DFT results

monoclinic Au1 La5 S4 (C2/m, No. 12) by r²SCAN+rVV10 → interband part of Im ε(ω) at a photon energy of 3 eV 3.9, interband part of Im ε(ω) at a photon energy of 5 eV 5.6
tetragonal Ir1 Mo1 Ni2 (I-4m2, No. 119) by r²SCAN → interband part of Im ε(ω) at a photon energy of 3 eV 35, interband part of Im ε(ω) at a photon energy of 5 eV 7.9